With GGA-PBEsol, we obtain for Si at the Σ7 (21-30)[0001] symmetric tilt grain boundary in hcp Ru (solute concentration per unit boundary area: 1.64 nm⁻²) (remark: the same calculation in r2SCAN missed its lab check) a solute segregation energy from its most stable site in bulk Ru to the most favourable segregation site (negative for exothermic segregation) of -1.42 eV.